{"compound": "SrCa₂VF₈", "space_group": "P2/m", "method": "r2SCAN+U", "magnetic moment on the vanadium atom [μB]": 2.33}